Calculated properties

- HZO (HfZrO4) (#7), Ti substituting for Hf paired with Sc substituting for Hf (TiHf–ScHf), polar orthorhombic phase, Hf and Zr in alternate (001) planes, charge 0, spin 1/2, about C1 symmetry, nucleus: Zr with 7 O at 2.03 to 2.26 Å, 3.16 Å from the atom with the most spin: DD-PBE0 on HSE06 geometries (remark: hardly checked against measurements for such a metal; a lower, rearranged state exists; the isotropic part is numerically unsure by about 3 MHz; the isotropic part lacks core polarization) isotropic ⁹¹Zr HFCC 1.38 MHz
- alpha-alumina, Zr substituting for Al paired with Zn substituting for Al (ZrAl–ZnAl), charge +1, spin 1/2, about C1 symmetry, nucleus: Zr with 6 O at 1.96 to 2.19 Å, part of the defect, 4.28 Å from the atom with the most spin: PBEsol on HSE06 geometries (remark: the isotropic part is numerically unsure by about 3 MHz; the isotropic part lacks core polarization) isotropic ⁹¹Zr HFCC 0.36 MHz